| Crystal | Space group | System | Theory | Remark | Mean electron effective mass [m_e] |
|---|---|---|---|---|---|
| Li3TaNb2Co3Al3 | Imm2 | - | r²SCAN | doubtful | 0.33 |
| BaCa3W2O6F8 | P1 | - | GGA-PBEsol | doubtful | 2.90 |
| LaTaN2O | Pmc21 | - | HISS | - | 0.53 |
| In2HfO5 (indium hafnium oxide) | Cmcm | - | HISS+SOC | - | 0.37 |
| Rb4GaI5 (rubidium gallium iodide) | I4 | - | r²SCAN | - | 0.65 |
| WTe3O12 | R-3 | - | GGA-PBEsol | - | 0.50 |
| CsRhS2 (cesium rhodium sulfide) | C2/m | - | GGA-PBEsol | doubtful | 0.36 |
| Sc2Bi2Sb2Te9 | Cm | free-standing 2D crystal, 2-layer | r2SCAN+D3(BJ) | - | 0.72 |